Computed values

Within r²SCAN, rhombohedral Cd₂Zn₂S₃Te (No. 160) (-1% biaxial strain in the (0001) plane) is found to have an average volume per atom of 24.2 A^3/atom.